First-principles data

DFT (PBEsol) predicts that the (110) surface plane of InScN2 (P4/mmm) (d_slab = 4.6 Å) has an avg. NN distance r_NN of 2.184 Å, a slab thickness d between the centres of the outermost atoms of 2.384 Å and a minimum distance between any two atoms of 2.090 Å. DFT (PBE) predicts that a neutral vacancy on the Li sublattice in alpha-Li2O (supercell size: 48 atoms, chemical potential limit: Li-rich) has an E_f of 3.44 eV. rSCAN gives neutral interstitial O in 3R-GaAgO2 (28 atoms per supercell) a total magnetic moment per cell of 2 μ_B and a highest spin magnetic moment among all atomic sites of 0.642 μ_B. HSEsol gives neutral interstitial P in Al4PAs3 (Amm2) (64 atoms per supercell) a theoretical widest band gap in the vicinity of the Fermi level of 0.897 eV, a theoretical energy of the lowest unoccupied state relative to the highest occupied state of 0.661 eV, a total magnetic moment per cell of 1 μ_B and a highest spin magnetic moment among all atomic sites of 0.134 μ_B. DFT-LDA predicts that a (110) thin film of FeRu (thickness ≈ 8 Å, Rh substituted for the outermost Ru) has a vacuum work function of 4.91 eV. AM05 gives a freestanding sheet of BN (P-6m2) (4-layer slab) (remark: doubtful: it includes the strain energy of another functional's geometry) a cleavage energy of 0.07 J m⁻². DFT (PBE) predicts that Ga3InZn2O8 (Cm) (remark: doubtful) has a directionally averaged hole effective mass (harmonic mean) of 1.015 m₀. PBE+D3(BJ) gives a Br dopant on a Se site (next to 1 Pt and 2 Sn) in PtSnS2Se2 (Pm) (1-in-8 replacement) an a of 5.414 Å, a cell parameter along the b axis of 3.722 Å, a c-axis lattice parameter of 6.405 Å, a doped-site bond distance d_avg, averaged over the 3 nearest neighbours of 2.858 Å and a relative change in volume per atom of 0.796 %. SCAN gives InVO4 (Cmcm) a theoretical VBM–CBM gap of 3.56 eV. HSE06@PBE gives AlInSb2 (R3m) a theoretical VBM–CBM gap of 0.78 eV. DFT (PBEsol) gives Sn2GeSi3N8 (Pm) (remark: doubtful) an enthalpy of formation of -0.47 eV atom⁻¹. vdW-DF predicts that a freestanding sheet of rhombohedral BiI3 (2-layer slab) has an electron affinity of 3.94 eV. r²SCAN+rVV10 gives Ru2PtNi2Al5 (P4/mmm) (remark: doubtful: it includes the strain energy of another functional's geometry) an enthalpy of formation of -0.76 eV atom⁻¹. DFT (PBEsol) predicts that a Cu dopant on a Mn site in AlFe2Mn (I4/mmm) (1-in-8 replacement) (remark: doubtful: the moment doesn't fit the electron count, so bands are partly filled on this k-mesh) has a total magnetic moment per cell of 2.889 μ_B and a highest spin magnetic moment among all atomic sites of 2.212 μ_B. HSE06@PBE predicts that the (10-10) surface of LiCaP (P-62m) (6.0 Å film) has a theoretical VBM–CBM gap of 1.29 eV. DFT (PBE) gives Lu3Pt3In2Sn (Amm2) an enthalpy of formation of -0.98 eV atom⁻¹. PET-OMat-S (machine-learned potential) predicts that a neutral Cu-on-In antisite defect (site 2 of 2) in In2CuLiSe4 (I-4) (32-atom supercell, referenced to the pure elements) has an E_f of 1.75 eV. PET-OMat-S+D3(BJ) (machine-learned potential) predicts that a neutral vacancy on the Se sublattice (site 2 of 3) in In4Se3S (P3m1) (32-atom supercell, referenced to the pure elements) has an E_f of 2.32 eV. DFT (PBE) predicts that the (100) surface of ZrTiGeSi3 (C2) (10.9 Å film) has a vacuum work function of 4.00 eV. LAK gives a sheet of 2H-CdI2 (P-3m1) (4 layers) an ionisation energy of 6.55 eV. WC gives the (0001) surface plane of ilmenite-type SnZnO3 (d_slab = 9.5 Å) (remark: doubtful: it includes the strain energy of another functional's geometry) a surface formation energy of 0.63 J m⁻². PBE+D3(BJ) predicts that a freestanding sheet of Sn3S2Se4 (Cm) (layer number N = 1) (remark: doubtful) has an ionisation energy of 5.95 eV. DFT (PBE) gives the (001) surface plane of Ni3Fe2 (Immm) (d_slab = 19.0 Å) a vacuum work function of 4.44 eV. DFT-LDA predicts that the (110) surface of FeNiB (Fmmm) (7.1 Å film) has a DOS within ~0.2 eV of E_F of 0.944 states/eV per atom, a spin polarization P close to the Fermi level of -35.24 % and a highest spin magnetic moment among all atomic sites of 2.608 μ_B.